{"formula": "tetragonal rutile SnO2", "case": "germanium substitutional on oxygen (GeO), Ge doping level: 12.5%", "xc": "r2SCAN", "computed HOMO-LUMO energy gap ΔEHL [eV]": 0.000}
{"formula": "ZnWO4", "sg": "P2/c, #13", "case": "phosphorus substitutional on zinc (PZn), sublattice concentration 1/8", "xc": "CAM-B3LYP", "computed HOMO-LUMO energy gap ΔEHL [eV]": 4.784, "total spin magnetic moment of the cell [μ_B]": 1}
{"formula": "In6GaP6Sb", "sg": "Cm, #8", "case": "neutral antimony on the indium site (SbIn) (site 6 of 6), 42 atoms per supercell", "xc": "r2SCAN", "computed HOMO-LUMO energy gap ΔEHL [eV]": 0.000}
{"formula": "Ge2STe", "sg": "R3m", "case": "Bi substituting for Te, 25% Bi", "xc": "r2SCAN", "computed HOMO-LUMO energy gap ΔEHL [eV]": 0.000}
{"formula": "HfTi2Zn3", "sg": "P4/mmm, #123", "case": "neutral zinc-site vacancy (VZn) (next to 8 Ti and 6 Zn), 24 atoms per supercell", "xc": "HSE06", "computed HOMO-LUMO energy gap ΔEHL [eV]": 0.000}
{"formula": "monoclinic InVO4", "sg": "C2/m, #12", "case": "niobium substitutional on indium (Nb(In)) (site 2 of 2), sublattice concentration 1/4", "xc": "DSH", "computed HOMO-LUMO energy gap ΔEHL [eV]": 3.728, "total spin magnetic moment of the cell [μ_B]": 2, "largest atomic spin magnetic moment [μ_B]": 0.972}
{"formula": "Hg3SSeTe", "sg": "Imm2, #44", "case": "neutral selenium on the tellurium site (SeTe), 30 atoms per supercell", "xc": "HSE06", "computed HOMO-LUMO energy gap ΔEHL [eV]": 0.000}
{"formula": "MgPb2S2Se", "sg": "I4/mmm, #139", "case": "arsenic substitutional on selenium (AsSe), sublattice concentration 1/5", "xc": "HSE06", "computed HOMO-LUMO energy gap ΔEHL [eV]": 0.000}
{"formula": "In5GaP3As3", "sg": "Pm, #6", "case": "neutral gallium on the phosphorus site (GaP) (site 2 of 3), 24 atoms per supercell", "xc": "r²SCAN+SOC", "computed HOMO-LUMO energy gap ΔEHL [eV]": 0.000}
{"formula": "ordered Sn0.25Ge0.3125Si0.4375", "sg": "P3m1, #156", "case": "carbon substitutional on silicon (CSi) (site 5 of 7), sublattice concentration 1/21", "xc": "SOGGA", "computed HOMO-LUMO energy gap ΔEHL [eV]": 0.000}
{"formula": "CoGeTe", "sg": "Pbca, #61", "case": "neutral cobalt-site vacancy (VCo), 24 atoms per supercell", "xc": "HSE06", "computed HOMO-LUMO energy gap ΔEHL [eV]": 0.000}
{"formula": "stannite-type Ag2ZnSnS4", "case": "magnesium substitutional on tin (MgSn), sublattice concentration 1/4", "xc": "DD-PBE0", "computed HOMO-LUMO energy gap ΔEHL [eV]": 0.000, "largest atomic spin magnetic moment [μ_B]": 0.156}
{"formula": "Ga7As2Sb5", "sg": "Cm, #8", "case": "tin substitutional on antimony (SnSb) (site 5 of 5), sublattice concentration 1/15", "xc": "PBEsol", "computed HOMO-LUMO energy gap ΔEHL [eV]": 0.000}
{"formula": "In4Te2SeS", "sg": "R3m", "xc": "LDA", "computed HOMO-LUMO energy gap ΔEHL [eV]": 0.095}
{"formula": "MgPb3Sn2Se6", "sg": "P3m1, #156", "case": "antimony substitutional on lead (SbPb) (site 2 of 3), Sb doping level: 16.7%", "xc": "r2SCAN", "computed HOMO-LUMO energy gap ΔEHL [eV]": 0.000}
{"formula": "In6As5Sb", "sg": "P-4m2, #115", "xc": "SOGGA", "computed HOMO-LUMO energy gap ΔEHL [eV]": 0.000}
{"formula": "monoclinic LaTaO4", "sg": "P21/c, #14", "case": "europium substitutional on lanthanum (EuLa), sublattice concentration 1/4", "xc": "HSE06", "computed HOMO-LUMO energy gap ΔEHL [eV]": 3.424, "total spin magnetic moment of the cell [μ_B]": 6, "largest atomic spin magnetic moment [μ_B]": 5.883}
{"formula": "Cu2ZnGeTe4", "sg": "I-42m", "case": "Pb substituting for Ge, 1 in 4", "xc": "r²SCAN+rVV10", "computed HOMO-LUMO energy gap ΔEHL [eV]": 0.000}
{"formula": "wurtzite ZnS", "case": "antimony substitutional on zinc (SbZn), Sb doping level: 25%", "xc": "WC", "computed HOMO-LUMO energy gap ΔEHL [eV]": 0.000}
{"formula": "ZnO", "sg": "F-43m", "case": "Pt substituting for Zn, 1 in 16", "xc": "r2SCAN", "remark": "doubtful: the cell's symmetry or starting geometry may have kept it from a lower structure", "computed HOMO-LUMO energy gap ΔEHL [eV]": 0.000}
{"formula": "Cu2As2ClF9", "sg": "P1, #1", "case": "closely spaced dopants", "xc": "r²SCANh", "remark": "not the ground state", "computed HOMO-LUMO energy gap ΔEHL [eV]": 2.975, "total spin magnetic moment of the cell [μ_B]": 4, "largest atomic spin magnetic moment [μ_B]": 0.823}
{"formula": "Nb2Se", "case": "antimony substitutional on niobium (SbNb) (13-fold site) in a sheet, sublattice concentration 1/16", "xc": "PBEsol", "computed HOMO-LUMO energy gap ΔEHL [eV]": 0.000}
{"formula": "RbAu3Si", "sg": "R3", "case": "neutral Au-on-Si antisite, 35-atom cell", "xc": "mBEEF", "computed HOMO-LUMO energy gap ΔEHL [eV]": 0.000}
{"formula": "Cs2SnBr2Cl4", "sg": "I4/mmm", "case": "I substituting for Br, 1 in 8", "xc": "HSE06+SOC", "computed HOMO-LUMO energy gap ΔEHL [eV]": 2.743}
{"formula": "Li2VGeO5", "sg": "P4/nmm, #129", "case": "lead substitutional on germanium (Pb(Ge)), sublattice concentration 1/4", "xc": "HSE06", "computed HOMO-LUMO energy gap ΔEHL [eV]": 2.358, "total spin magnetic moment of the cell [μ_B]": 2, "largest atomic spin magnetic moment [μ_B]": 0.782}
{"formula": "FeCl4", "sg": "Cmmm, #65", "case": "neutral chlorine-site vacancy (VCl) (2-fold site), 40 atoms per supercell", "xc": "HISS", "computed HOMO-LUMO energy gap ΔEHL [eV]": 0.239, "total spin magnetic moment of the cell [μ_B]": 1, "largest atomic spin magnetic moment [μ_B]": 4.063}
{"formula": "SrCuTaS4", "sg": "P21/m", "case": "Pd substituting for Cu, 1 in 4", "xc": "BLYP", "computed HOMO-LUMO energy gap ΔEHL [eV]": 0.292}
{"formula": "Pb4Sn3S6Se", "sg": "Cm, #8", "case": "neutral lead-site vacancy (VPb) (site 4 of 4), 42 atoms per supercell", "xc": "PBEsol", "computed HOMO-LUMO energy gap ΔEHL [eV]": 0.000}
{"formula": "wolframite-type MgWO4", "case": "germanium substitutional on tungsten (GeW), sublattice concentration 1/8", "xc": "mBEEF", "computed HOMO-LUMO energy gap ΔEHL [eV]": 1.057}
{"formula": "Ba3Sn5", "sg": "Cmcm, #63", "case": "calcium substitutional on barium (CaBa) (10-fold site), sublattice concentration 1/12", "xc": "optPBE-vdW", "computed HOMO-LUMO energy gap ΔEHL [eV]": 0.000}
{"formula": "M-NbYO4", "case": "Mn substituting for Y, 1 of 4 replaced", "xc": "r2SCAN", "computed HOMO-LUMO energy gap ΔEHL [eV]": 1.087}
{"formula": "In3AlNP3", "sg": "Cm", "case": "neutral Al-on-In antisite (site 2 of 6), 48-atom cell", "xc": "optPBE-vdW", "computed HOMO-LUMO energy gap ΔEHL [eV]": 0.000}